DFT results

Within PBEsol on r²SCAN+rVV10 geometries, rutile-type TiO2 ((101) film at +3% biaxial strain, space group P1, the ideal rutile cell's axes) (remark: not checked against measurements) is found to have an average BEC of Ti along a of 5.59 e, a mean Born charge of titanium in the b direction of 5.69 e, an average dynamical effective charge of titanium in the c direction of 7.49 e, an average BEC of O along a of -2.80 e, a mean Born charge of oxygen in the b direction of -2.84 e and an average dynamical effective charge of oxygen in the c direction of -3.75 e.